DFT results

r2SCAN ΔSCF on r2SCAN+rVV10 geometries predicts that a Cl atom (bonded to Si, and to Hf of the surface) of intact adsorbed SiCl4 on amorphous HfO2 surface with F at an areal density of 6.7 atoms/nm² (coverage 0.84 per nm²) (remark: not checked against measurements; one small patch, and a learned potential made the glass; the surface is metastable, as it has a lower form; at best metastable, as a reacted form is lower) has a Cl 2p3/2 core-electron binding energy shift (ΔCEBE) relative to Cl bound to Si in an isolated SiCl4 molecule of -0.05 eV, a Cl 2p3/2 CLS in the initial-state approximation, relative to Cl bonded to Si in isolated SiCl4 molecules of 1.21 eV and a screening contribution to the Cl 2p3/2 binding energy shift with respect to Cl bound to Si in gaseous SiCl4 of -1.26 eV.
PBEsol ΔSCF on r2SCAN+rVV10 geometries predicts that a Cl atom (bonded to Si; accepting 2 H bonds from O) of intact adsorbed Si2Cl6 on β-Si3N4(0001) with 6.0 OH and 6.0 NH per nm² (coverage 0.67 per nm²) (remark: not checked against measurements; the surface is metastable, as it has a lower form; partly dissociated, with a bond stretched by over 18%; a bond of the surface opens) has a Cl 2p3/2 core-electron binding energy shift (ΔCEBE) relative to Cl bound to Si in an isolated Si2Cl6 molecule of -2.57 eV.